{"compound": "orthorhombic YAl2N3", "space_group": "Cmc21", "method": "r²SCAN", "mh* (∥ c) [m_e]": 1.1, "hole effective mass along [010] [m_e]": 1.4, "mh* along a [m_e]": 2.2}
{"compound": "rhombohedral Ca3Ag8Au", "space_group": "R3m", "method": "r²SCAN", "reflectance at 450 nm [%]": 60, "reflectance at 550 nm [%]": 73, "reflectance at 633 nm [%]": 77, "reflectance at 650 nm [%]": 78}